DFT results

encounter complex in the gas-phase protolytic reaction of GaF₃ with PH₃ yielding Ga(PH₂)F₂ and HF, S = 0 | ωB97X-D3(BJ) | H-F distance (bond that the reaction forms) 3.71 Å | H-F Mayer bond order (bond that the reaction forms) 0.00
the transition state of the gas-phase protolysis RhF6 + CH3CH2OH → Rh(CH3CH2O)F5 + HF, quartet path | ωB97X-D3(BJ) | H-F distance (forming bond) 0.94 Å | H-F Mayer bond order (forming bond) 0.92
protolysis transition state (IrF₆ + (CH₃)₂NNH₂ → Ir(CH₃N(CH₃)NH)F₅ + HF, gas phase), multiplicity 4 | ωB97X-D3(BJ) | H-F distance (forming bond) 1.00 Å | H-F Mayer bond order (forming bond) 0.79
post-reactive complex in the gas-phase reaction of GaF₂I with HI to give GaFI₂ and HF, S = 0 | ωB97X-D3(BJ) | H-F distance (bond that the reaction forms) 0.94 Å | H-F Mayer bond order (bond that the reaction forms) 0.90
the transition state of the gas-phase protolysis WF5I + HI → WF4I2 + HF, singlet path | ωB97X-D3(BJ) | H-F distance (forming bond) 1.30 Å | H-F Mayer bond order (forming bond) 0.26
the gas-phase protolysis PtH3F3 + H2 → PtH4F2 + HF | ωB97X-D3(BJ) | H-F distance (new bond in the second product) 0.93 Å | H-F Mayer bond order (new bond in the second product) 0.97
TS of the protolysis W(OH)F₅(g) + H₂O(g) → W(OH)₂F₄(g) + HF(g), singlet-state reaction | ωB97X-D3(BJ) | H-F distance (forming bond) 1.08 Å | H-F Mayer bond order (forming bond) 0.59
intermediate local minimum on the gas-phase silylation path from ZrF₄ + SiHCl₃ to Zr(SiCl₃)F₃ + HF, multiplicity = 1, with the newly formed H-F bond, the pre-existing Zr-F bond and no other reacting bond | ωB97X-D3(BJ) | H-F distance (bond that the reaction forms) 0.97 Å | H-F Mayer bond order (bond that the reaction forms) 0.81
encounter complex in the gas-phase protolytic reaction of Rh(NH₂)₂F₄ with NH₃ yielding Rh(NH₂)₃F₃ and HF, quartet PES | ωB97X-D3(BJ) | H-F distance (bond that the reaction forms) 1.60 Å | H-F Mayer bond order (bond that the reaction forms) 0.14
encounter complex in the gas-phase protolytic reaction of Hf(NH₂)F₃ with NH₃ yielding Hf(NH₂)₂F₂ and HF, S = 0 | ωB97X-D3(BJ) | H-F distance (bond that the reaction forms) 2.86 Å | H-F Mayer bond order (bond that the reaction forms) 0.00
the transition state of the gas-phase protolysis TiCl3F + HCl → TiCl4 + HF, singlet path | ωB97X-D3(BJ) | H-F distance (forming bond) 1.17 Å | H-F Mayer bond order (forming bond) 0.42
the gas-phase silylation RuF5 + SiH2Cl2 → Ru(SiHCl2)F4 + HF | ωB97X-D3(BJ) | H-F distance (new bond in the second product) 0.93 Å | H-F Mayer bond order (new bond in the second product) 0.97